Task: estimate the r2SCAN on r2SCAN+rVV10 geometries result for the reaction Si-CH3 + CH3OH → Si-OCH3 + CH4 of one molecule with one Si-CH3 bond in Si30C10O55H30 model of organosilicate glass (SiCOH) with a methyl-to-silicon ratio of 1:3 (3 typical bonds, averaged) (remark: barely checked against measurements; the glass is a bond-switching model; probably about 0.2 eV too low, to judge by coupled cluster on molecules).
Answer: reaction barrier measured from the free molecule and the empty glass 1.87 eV and energy barrier relative to the most stable pre-reaction complex at the bond 1.94 eV

Q: What does r2SCAN+rVV10 give for the reaction Si-O + H2 → Si-H + H-O of one molecule with one Si-O bond in SiO2 (amorphous, densified) (lowest of all such bonds tested) (remark: barely checked against measurements; the glass is a bond-switching model; probably about 0.2 eV too low, to judge by coupled cluster on molecules)?
A: The reaction barrier measured from the free molecule and the empty glass is 1.73 eV.

Q: What does PBE0-D3(BJ) on r2SCAN+rVV10 geometries give for the reaction Mg-O + NH3 → Mg-NH2 + H-O of one molecule with one Mg-O bond in amorphous CaMgSi2O6 (at one 1.97 Å bond picked for a low product, with the attacked Mg bonded to 4 O, and the leaving O to 1 Si and 2 Mg at angles of 112° and 125° to the bond) (remark: barely checked against measurements; a learned potential made the glass; other bonds change too; probably about 0.2 eV too low, to judge by coupled cluster on molecules; the search is unsure in glasses with a metal; the attacked bond doesn't fully break)?
A: The reaction barrier measured from the free molecule and the empty glass is 1.01 eV.

Task: estimate the HSE06-D3(BJ)//r2SCAN+rVV10 with a CCSD(T) cluster correction result for the etch step (*Si)SiH2Cl + HF(g) + H2O(g) → *SiH + H2O(g) + SiH2ClF(g) (HF breaking the last Si-Si back bond, with H2O as the proton's relay) on Si(111) surface with each topmost Si atom bonded to one H atom (in-plane cell area of 1.15 nm²) (remark: r2SCAN+rVV10 missed its lab check on barriers).
Answer: TS energy relative to isolated reactants 0.69 eV